DFT results

At the RPBE//rev-vdW-DF2 level, an adlayer of MoCp on Mo(321) (1.67 nm² cell) (remark: not checked against measurements) shows an integral formation energy per adsorbate at 0.6 nm⁻², Mo(s)/CH$_4$(g)/H$_2$(g) references of 5.15 eV, an integral formation energy per adsorbate at 1.2 nm⁻², Mo(s)/CH$_4$(g)/H$_2$(g) references of 5.20 eV, an integral formation energy per adsorbate at 1.8 nm⁻², Mo(s)/CH$_4$(g)/H$_2$(g) references of 5.21 eV, an integral formation energy per adsorbate at 2.4 nm⁻², Mo(s)/CH$_4$(g)/H$_2$(g) references of 5.27 eV, an integral formation energy per adsorbate at 3.6 nm⁻², Mo(s)/CH$_4$(g)/H$_2$(g) references of 5.94 eV and an integral formation energy per adsorbate at 4.2 nm⁻², Mo(s)/CH$_4$(g)/H$_2$(g) references of 6.20 eV.